{"compound": "In2Se2S", "space_group": "I41md", "method": "HSE06", "birefringence at 248 nm from the HSE06 band structure": 0.151, "refractive index n at 248 nm from the HSE06 band structure": 2.89}
{"compound": "In2TeS2", "space_group": "I41md", "method": "HSE06", "birefringence at 248 nm from the HSE06 band structure": 0.209, "refractive index n at 248 nm from the HSE06 band structure": 3.08}
{"compound": "kesterite CZGS", "space_group": "I-4", "method": "HSE06", "birefringence at 248 nm from the HSE06 band structure": 0.046, "refractive index n at 248 nm from the HSE06 band structure": 2.89}
{"compound": "Bi2TeO6", "space_group": "Cmce", "method": "HSE06", "birefringence at 248 nm from the HSE06 band structure": 0.056, "refractive index n at 248 nm from the HSE06 band structure": 2.69}
{"compound": "Ag2InBS4", "space_group": "I-4", "method": "HSE06", "birefringence at 248 nm from the HSE06 band structure": 0.001, "refractive index n at 248 nm from the HSE06 band structure": 2.63}
{"compound": "RaMnPF", "space_group": "P4/nmm", "method": "HSE06", "birefringence at 248 nm from the HSE06 band structure": 0.275, "refractive index n at 248 nm from the HSE06 band structure": 2.18}
{"compound": "CuPt-ordered GaAlAs2", "space_group": "R3m", "method": "HSE06", "birefringence at 248 nm from the HSE06 band structure": 0.190, "refractive index n at 248 nm from the HSE06 band structure": 3.93}
{"compound": "copper magnesium tin selenide", "space_group": "I-4", "method": "HSE06", "birefringence at 248 nm from the HSE06 band structure": 0.119, "refractive index n at 248 nm from the HSE06 band structure": 2.74}